crystal & space group & case & method & result \\
\hline
La$_2$Ni(110) surface & C2/m, No. 12 & d$_{slab}$ = 10.5 Å & GGA-PBEsol & density of states within about 0.2 eV of the Fermi level 1.301 states/eV per atom \\
Ti3Cu4Si2 & P-62m & neutral Ti-on-Cu antisite (12-fold site), 27-atom cell & GGA-PBEsol & density of states within about 0.4 eV of the Fermi level 0.619 states/eV per atom \\
Ca4Ag2Ga & R-3m & (10-11) surface, 8.8 Å film & r2SCAN+D3(BJ) & density of states within about 0.2 eV of the Fermi level 0.500 states/eV per atom \\
Ti4CP2N & P-3m1 & (11-20) surface, 7.8 Å film & r²SCAN & surface energy 2.20 J/m² \\